DFT results

Q: What does r2SCAN+rVV10 give for AgSe₂₂Te₄W₁₃ (R3)?
A: The heat of formation is -0.44 eV/atom.